crystal; space group; theory; remark; formation energy [eV/atom]
Zr2PdGa; P4/mmm; HSE; -; -0.64
Zr2Ru3NiSi3; Amm2, no. 38; GGA-PBEsol; -; -0.74
Ba3TcO6; C2/m, no. 12; BEEF-vdW; doubtful: it includes the strain energy of another functional's geometry; -2.37
LiFeN; Pmn21; GGA-PBEsol; -; -0.48
LaSc5Al4; P4/mmm, no. 123; HSE; doubtful: it includes the strain energy of another functional's geometry; -0.39
Y4Co4Ga; C2/m; GGA-PBEsol; -; -0.32
Ga12Te5SeS4; P2/m; vdW-DF2; doubtful: it includes the strain energy of another functional's geometry; -0.16
Pd6AgZn2; Fmmm, no. 69; SOGGA; -; -0.27
KReCl5F; I4mm, no. 107; r²SCAN; -; -1.34
TaW3S2Se6; P-6m2, no. 187; rVV10; -; -0.61
K2Li2PbO4; C2/m; SevenNet-l3i5 (machine-learned potential); -; -1.45
BaPd2GeAs; I4/mmm, no. 139; r²SCAN; -; -0.79